Calculated properties

DFT (r2SCAN) predicts that Cu<sub>2</sub>YCa<sub>2</sub>Si<sub>2</sub>S in P6<sub>3</sub>/mmc has a resistivity at 300 K of a square wire 8 nm wide in r2SCAN, with any correction for spin-orbit coupling of 33.1 μΩ cm, a Drude lifetime of the electrons at 300 K in r2SCAN, with any correction for spin-orbit coupling of 15.1 fs, a phonon-limited resistivity at 77 K by Ziman's formula in r2SCAN, with any correction for spin-orbit coupling of 3.68 μΩ cm, a plasma energy in r2SCAN, with any correction for spin-orbit coupling of 3.40 eV, a rise of the phonon-limited resistivity with temperature at 300 K in r2SCAN, with any correction for spin-orbit coupling of 0.380 % per K and a ratio of the highest to the lowest resistivity by direction of 76.96. DFT (r2SCAN) gives Mn3InO6 in Ia-3 a net magnetic moment of 0.00 μB per atom. G0W0@r²SCAN (with r²SCAN's spin-orbit coupling added) predicts that Th3P4-type Hf<sub>3</sub>N<sub>4</sub> has a calculated excess of the least direct gap over the band gap by G0W0 with spin-orbit coupling of 0.00 eV. r²SCAN+rVV10 predicts that Y2Bi12O14(TeO3)4TeSe2 in Fmm2 has a bulk modulus of 61 GPa. r²SCAN, intrinsic part, bands filled at 300 K predicts that Pt<sub>3</sub>BaO<sub>4</sub> in Pm-3n has a spin Hall conductivity in r2SCAN of 62 ħ/e S/cm and a spin Hall conductivity in r2SCAN with the spin along its own flow of 0 ħ/e S/cm. r²SCAN+rVV10 gives AgLi<sub>2</sub>Sb in F-43m an energy above competing phases of 2 meV/atom. DFT (r2SCAN) gives Ti<sub>2</sub>Ni<sub>3</sub>Li<sub>4</sub>O<sub>9</sub> in C2/m (remark: the magnetic order is undecided) a largest atomic moment of 1.62 μB, a magnetisation of 0.45 T and a lead of parallel spins over the best other order of 0.0 meV per magnetic atom. DFT (r2SCAN) predicts that BiAuO3 in Pbcm has a formation energy of -0.76 eV per atom.